Computed values

formula & symmetry & system & functional & remark & result \\
\hline
Cu1 Fe1 Zn6 & P4/mmm & - & TASK & not the ground state & total magnetic moment per atom 0.29 μB/atom \\
Cr2 Tl1 & I4/mmm & - & DFT-PBEsol & - & formation energy per atom 0.56 eV per atom \\
Cd1 Mg1 S5 Zn3 & R3m & -1% equibiaxial strain in (0001) & DFT-PBEsol & - & cell volume per atom 20.6 Å³/atom \\
Fe3 Ga1 Sn2 & P6/mmm & - & MACE-MPA-0 (machine-learned potential) & - & Voigt–Reuss–Hill shear modulus 56.13 GPa; VRH Young's modulus 143.1 GPa; second-order elastic constant C11 183.4 GPa; second-order elastic constant C12 84.95 GPa; second-order elastic constant C13 46.63 GPa; second-order elastic constant C33 230.6 GPa \\